PET-MAD-S 1.6 (machine-learned potential) run on Pb6Ge4Se4TeS5 (space group Pm) finished: formation energy = -0.45 eV/atom
PET-OMat-S (machine-learned potential) run on InGa2Se4 (indium gallium selenide) (space group #111) finished: formation energy = -0.49 eV/atom
TPSS run on ordered WGe0.5Sn1.5 (space group #8) (remark: doubtful: it includes the strain energy of another functional's geometry) finished: formation energy = 0.26 eV/atom
PET-OMat-S (machine-learned potential) run on Sc3Cu intermetallic (space group #63) finished: formation energy = -0.11 eV/atom
MACE-MPA-0 (machine-learned potential) run on Ag2P2O7 (space group #12) finished: formation energy = -1.57 eV/atom
r²SCAN run on Sc3RhCu2Al3 (space group P-62m) finished: formation energy = -0.63 eV/atom
SG4 run on CdMgTiSe4 (cadmium magnesium titanium selenide) (space group #82) finished: formation energy = -0.79 eV/atom
LDA run on RbCaRhF6 (space group F-43m) finished: formation energy = -2.85 eV/atom
GGA-PBEsol run on Mg2CoO3 (magnesium cobalt oxide) (space group #71) (remark: not the ground state) finished: formation energy = -2.06 eV/atom
r²SCAN run on Ac2Sc4O8IBr (space group I4/mmm) finished: formation energy = -3.29 eV/atom
TPSS run on Sn2GeTe6 (space group #164) (remark: doubtful: it includes the strain energy of another functional's geometry) finished: formation energy = -0.08 eV/atom
GGA-PBEsol run on Cr2Fe3Co2 intermetallic (space group #8) finished: formation energy = 0.09 eV/atom
GGA-PBEsol run on YMnCuSb2 (yttrium manganese copper antimonide) (space group #119) (remark: not the ground state) finished: formation energy = -0.28 eV/atom
PET-MAD-S 1.6+D3(BJ) (machine-learned potential) run on ScInBr6 (scandium indium bromide) (space group #225) finished: formation energy = -1.44 eV/atom
SOGGA run on Pt2FeCo intermetallic (space group #44) (remark: doubtful: it includes the strain energy of another functional's geometry) finished: formation energy = -0.02 eV/atom
r²SCAN run on HfTaSi2C4 (space group #156) finished: formation energy = -0.16 eV/atom
GAM run on PdCu2Zn2 intermetallic (space group #166) finished: formation energy = -0.25 eV/atom
PET-MAD-S 1.6 (machine-learned potential) run on BaTeCl6 (space group #5) finished: formation energy = -1.53 eV/atom
GGA-PBEsol run on CsTaCl6 (cesium tantalum chloride) (space group #148) finished: formation energy = -1.63 eV/atom; vs measured: CsTaCl6 (phase not stated): formation enthalpy = -1410 kJ/mol (single crystal, 298 K)
GGA-PBEsol run on SrOsFeSe6 (strontium osmium iron selenide) (space group #162) (remark: not the ground state) finished: formation energy = -0.44 eV/atom
SevenNet-0 (machine-learned potential) run on PbLaBiZrO6 (space group #146) finished: formation energy = -2.38 eV/atom
MS1 run on MoSn2S4Se2 (space group #164) (remark: doubtful: it includes the strain energy of another functional's geometry) finished: formation energy = -0.29 eV/atom
LDA run on FeNiCu2 intermetallic (space group #119) finished: formation energy = 0.09 eV/atom
mBEEF run on WTa3Te8 (tungsten tantalum telluride) (space group #187) (remark: doubtful: it includes the strain energy of another functional's geometry) finished: formation energy = -0.24 eV/atom
r²SCAN run on Cd3SnHgSe5 (cadmium tin mercury selenide) (space group #160) finished: formation energy = -0.49 eV/atom
WC run on Ta2NbMo5 intermetallic (space group #139) (remark: doubtful: it includes the strain energy of another functional's geometry) finished: formation energy = -0.15 eV/atom
MACE-MPA-0 (machine-learned potential) run on HfBi2 intermetallic (space group #62) finished: formation energy = -0.08 eV/atom
HSE06 run on RbCuSi2 (rubidium copper silicide) (space group #131) finished: formation energy = 0.56 eV/atom
HSE06 run on YRu3AlSn intermetallic (space group #191) (remark: doubtful: it includes the strain energy of another functional's geometry) finished: formation energy = -0.34 eV/atom
LDA run on Pb3Sn2HgS6 (lead tin mercury sulfide) (space group #12) (remark: doubtful: it includes the strain energy of another functional's geometry) finished: formation energy = -0.50 eV/atom
MACE-MPA-0 (machine-learned potential) run on SbOI3 (space group #12) (remark: doubtful: it includes the strain energy of another functional's geometry) finished: formation energy = -0.41 eV/atom
SOGGA run on Co3Ni8 intermetallic (space group #12) (remark: doubtful: it includes the strain energy of another functional's geometry) finished: formation energy = 0.00 eV/atom